First-principles data

crystal; space group; case; method; remark; result
tetragonal Zn₄CaS₅; I-4m2; -; DFT-PBEsol; -; ε(0) 9.4
orthorhombic InZn₃Ag₄La₂; Amm2; -; DFT-r2SCAN; doubtful: the cell and its end members may not have kept one structure; LaAg₂Zn₂–LaAg₂In₂ mixing energy (I4/mmm endmembers as reference) 6.448 meV atom⁻¹
tetragonal Al₆Co₄NbTa; I4/mmm; -; optB88-vdW; -; computed E_g 0.00 eV
cubic Zn₃Zr; Pm-3m; -; DFT-PBEsol; -; mean atomic volume 16.0 Å³/atom
tetragonal Zn₂Pt₂Ba; I4/mmm; -; DFT-PBEsol; -; E_f -0.59 eV/atom
orthorhombic Sn₃GeO₈; Cmmm; -; DFT-r2SCAN; -; mean atomic volume 11.4 Å³/atom
tetragonal KC₂S₂; I4/mmm; -; PET-MAD-S 1.6 (machine-learned potential); -; E_f -0.29 eV/atom
trigonal Co₂CaO₆; P-31m; -; DFT-HSE06; -; mean atomic volume 11.2 Å³/atom
rhombohedral Al₂In₂PSb₃; R3m; -3% biaxial strain in the (0001) plane; DFT-r2SCAN; -; "unit-cell edge length a 4.244 Å; c 43.87 Å; crystallographic density D_x 4.949 g/cc; nearest-neighbor distance averaged over all atoms 2.594 Å; shortest Al nearest-neighbour distance 2.378 Å; longest Al bond length in the first coordination shell 2.653 Å"
tetragonal InPd₇; I4/mmm; -; DFT (LDA); -; density of states within about 0.2 eV of the Fermi energy 1.306 states/eV per atom
SnTi2Te6; C2/m; -; DFT (LDA); -; mean atomic volume 27.5 Å³/atom
TiCu2Al; F-43m; -; DFT-HSE06; -; lowest optical-branch frequency at the BZ center (negative for an imaginary mode) 164.6 cm-1